Calculated properties

Q: What does PBEsol give for the band of the bend of GeH bonded to three Si (2 modes per cell) at the reacting site before the step H* + H* → H2(g) (at two bonded surface atoms (Si-H and Ge-H)) on H-covered Si(110) surface (cell area 1.3 nm²) (remark: not checked against measurements)?
A: The IR band intensity per simulation cell (electric field along the surface normal) is 1.3 km/mol.

Q: What does ωB97M-V//ωB97X-D3(BJ) give for NCO⁻ loss from SiH$_3$(NCO)⁻ to form SiH$_3$ in the gas phase (remark: not checked against measurements; the ion is at best metastable)?
A: The 0 K dissociation energy is 1.11 eV.

Q: What does optB88-vdW//rev-vdW-DF2 give for the reaction W(N(CH3)2)* → W(CH3NCH2)* + H* on Si-terminated tetragonal WSi2(112) (remark: this method puts whole depositions too far uphill)?
A: The energy of reaction with all species adsorbed separately is -0.13 eV.

Task: estimate the rev-vdW-DF2 result for the elementary step HN(CH$_3$)$_2$* + * → N(CH$_3$)$_2$* + H* on Rh(111).
Answer: stretched N-H bond length in the TS geometry (bond breaking) 1.65 Å, abs(ν$_{imag}$) at the TS, rigid slab 992 1/cm, q$_{ads}$(TS), net Bader charge -0.10 e and zero-point energy correction to the forward activation energy -0.30 eV

Task: estimate the r²SCAN with semicore states result for a Zn atom (bonded to 4 O at 1.94 to 2.03 Å) in low-density a-InGaZnO$_4$ model with ρ = 4.75 g·cm⁻³ (pristine, quenched model 4) (remark: such values missed their lab check; a learned potential made the glass).
Answer: C_Q(⁶⁷Zn) 44.5 MHz

Q: What does HSE06-D3(BJ)//r²SCAN+rVV10 give for the etch step (*O)2Si(CH3)2 + HF(g) → (*O)2SiF(CH3) + CH4(g) (HF replacing CH3) on amorphous SiO2 with 4.1 Si-CH3 per nm² (at the Si that starts bonded to O at 1.64, O at 1.65, C at 1.84 and C at 1.85 Å, whose 1.84 Å bond breaks, 1.45 nm² cell) (remark: one patch of a glass that a learned potential made; one site of one small amorphous model)?
A: The calculated initial thin-slab band gap including surface states is 6.96 eV, the vacuum-aligned HOMO level of the starting slab is -7.94 eV, the E$_{LUMO}$ − E$_{vac}$ of the slab before reaction is -0.98 eV and the calculated thin-slab band gap including surface states at the transition state is 7.33 eV.

Task: estimate the harmonic transition-state theory on r²SCAN+rVV10//rev-vdW-DF2 result for the elementary step cyclo[C(CHCH$_2$)CCHCHCH]* → cyclo[C(CHCH$_2$)CCCHCH]* + H* on the Ru(10-15) surface (remark: the same calculation in rev-vdW-DF2 missed its lab check on barriers).
Answer: log₁₀ of the forward rate constant k$_f$ (s⁻¹) at 200 °C 5.5, log₁₀ of the forward rate constant k$_f$ (s⁻¹) at 300 °C 6.9, log₁₀ of the forward rate constant k$_f$ (s⁻¹) at 400 °C 7.8 and log₁₀(k_−1/s⁻¹), reverse step, per site with θ = 1 for each reacting adsorbate, T = 300 °C 6.2

Q: What does ωB97X-D3(BJ) give for the transition state for the gas-phase abstraction reaction AlH(CH$_3$)$_2$ + H → Al(CH$_3$)$_2$ + H$_2$ (on the doublet surface)?
A: The unsigned imaginary frequency ν$_i$ is 440 1/cm, the Al–H bond length (additional bond between the reactants) is 1.71 Å, the Mayer bond order of the additional Al–H bond between the two reactants is 0.55, the Hirshfeld charge of the first reactant fragment is 0.01 e and the N$_α$ − N$_β$ on the first reactant fragment is 0.83.